Computed values

Task: estimate the DD-PBE0 on HSE06 geometries result for Fe replacing Si (Fe_{Si}) in 4H-CSi (4H polytype, charge -2, spin 2, on the hexagonal site of Si, about Cs symmetry, nucleus: Si with 4 C at 1.82 to 1.91 Å, 3.07 Å from the atom with the most spin, mean of 3 alike) (remark: sensitive to the k-mesh; the isotropic part lacks core polarization).
Answer: isotropic hyperfine interaction with the ²⁹Si nucleus -6.97 MHz and ²⁹Si dipolar hyperfine coupling T (A∥ = a_iso + 2T) -0.51 MHz

Q: What does harmonic transition-state theory on RPBE//rev-vdW-DF2 give for the dissociation step H2* → 2H* on the Si-terminated t-MoSi2(112) surface?
A: The lg(k_fwd/s⁻¹) at 200 °C is 2.2, the lg(k_fwd/s⁻¹) at 300 °C is 3.5, the lg(k_fwd/s⁻¹) at 400 °C is 4.3, the log10 of the reverse rate constant in s⁻¹ at 300 °C, per site at unit coverages is -1.5 and the log10 of the reaction probability per incident gas molecule at 300 °C is -8.7.